According to PBEsol, Al3CuRh2 (space group P3m1) has a bulk modulus of 150 GPa.
According to PBEsol, Pt2RhZn (space group Pmm2) has a bulk modulus of 239 GPa.
According to EAM (force field), CuTi3 (space group Immm) has a bulk modulus of 110 GPa.
According to HSE06, BiMn2 (space group P4/nmm) (remark: not the ground state) has a bulk modulus of 53 GPa.
At the PET-OMAD-S (machine-learned potential) level, Au2RhTa (space group P4/mmm) (remark: doubtful: it relaxed to a cell whose proportions differ from the given one's by over 8%) shows a bulk modulus of 219 GPa.
According to MACE-MPA-0+D3(BJ) (machine-learned potential), H2InI2Br3 (space group P1) has a bulk modulus of 6 GPa.
At the PET-OMAD-S+D3(BJ) (machine-learned potential) level, Al6P2As3Sb (space group Pmm2) shows a bulk modulus of 73 GPa.
According to optPBE-vdW, Al2InB2N5 (space group Imm2) has a bulk modulus of 217 GPa.
At the PET-MAD-S 1.6 (machine-learned potential) level, Ti4InAlC2 (space group P-6m2) shows a bulk modulus of 133 GPa.
At the PBEsol level, ZnHgMg2Te4 (space group Pmm2) shows a bulk modulus of 40 GPa.
At the PET-OMat-S (machine-learned potential) level, Mg4PdTl (space group I422) shows a bulk modulus of 53 GPa.
At the r²SCAN level, Al2GaIn3Sb6 (space group Pmm2) shows a bulk modulus of 49 GPa.